Calculated properties

Within optB88-vdW, niobium phosphide (NbP) (space group I4₁md, tetragonal) (+1.5% uniaxial strain parallel to [001]) is found to have a frequency of the lowest Γ-point optical mode (negative values denote imaginary frequencies) of 172.0 1/cm.
Within MACE-MPA-0+D3(BJ) (machine-learned potential), GdGa₂AlO₆ (space group Cm, monoclinic) is found to have a frequency of the lowest Γ-point optical mode (negative values denote imaginary frequencies) of 88.12 1/cm.
chalcopyrite silver aluminium telluride ((001)-plane biaxial strain: +2.25%) was studied in DFT-PBE, where its frequency of the lowest Γ-point optical mode (negative values denote imaginary frequencies) equals 31.26 1/cm.
Zn₂AsBr (space group R3m, rhombohedral) (+2.25% uniaxial strain parallel to [11-20]) was studied in DFT (LDA), where its frequency of the lowest Γ-point optical mode (negative values denote imaginary frequencies) equals 39.34 1/cm.
A 2D sheet of gallium(II) selenide (GaSe) was studied in optB88-vdW, where its frequency of the lowest Γ-point optical mode (negative values denote imaginary frequencies) equals 44.50 1/cm.
Within PET-OMat-S (machine-learned potential), L12 ScAl3 (space group Pm-3m) (+0.75% biaxial strain in the (001) plane) is found to have a frequency of the lowest Γ-point optical mode (negative values denote imaginary frequencies) of 219.4 1/cm.
Within rVV10, ordered W₀.₂₅Mo₀.₇₅S₂ (space group P-6m2, hexagonal) ((0001)-plane biaxial strain: -2.4%) is found to have a frequency of the lowest Γ-point optical mode (negative values denote imaginary frequencies) of 18.98 1/cm.
B32 NaIn was studied in r²SCAN+SOC, where its frequency of the lowest Γ-point optical mode (negative values denote imaginary frequencies) equals 105.0 1/cm.
Sn2GeS3 (space group P-3m1) was studied in PET-MAD-S 1.6 (machine-learned potential), where its frequency of the lowest Γ-point optical mode (negative values denote imaginary frequencies) equals -96.35 1/cm.
Within DFT-PBEsol, ordered HgS₀.₅Te₀.₅ (space group P3m1, trigonal) is found to have a frequency of the lowest Γ-point optical mode (negative values denote imaginary frequencies) of 16.46 1/cm.
Within PET-OMat-S (machine-learned potential), Mn₃AlC (space group Pm-3m, cubic) is found to have a frequency of the lowest Γ-point optical mode (negative values denote imaginary frequencies) of 219.0 1/cm.
Within MACE-MPA-0 (machine-learned potential), Ni₉In₃C (space group P4/mmm, tetragonal) is found to have a frequency of the lowest Γ-point optical mode (negative values denote imaginary frequencies) of 78.33 1/cm.
Within GFN1-xTB (tight binding), lead(II) selenide (PbSe) (space group Cmcm, orthorhombic) (+2.4% axial strain along [100] at fixed cross-section) (remark: doubtful: it relaxed to a cell whose proportions differ from the given one's by over 8%) is found to have a frequency of the lowest Γ-point optical mode (negative values denote imaginary frequencies) of -34.01 1/cm.
Within PET-MAD-S 1.6 (machine-learned potential), TiTaAl₄ (space group Amm2, orthorhombic) is found to have a frequency of the lowest Γ-point optical mode (negative values denote imaginary frequencies) of 167.2 1/cm.
Within PET-MAD-S 1.6 (machine-learned potential), ScAlN2 (space group R-3m) is found to have a frequency of the lowest Γ-point optical mode (negative values denote imaginary frequencies) of 177.9 1/cm.
ZrGa2-type TiAl₂ (+2.4% uniaxial strain parallel to [100]) was studied in PET-OMat-S (machine-learned potential), where its frequency of the lowest Γ-point optical mode (negative values denote imaginary frequencies) equals 201.7 1/cm.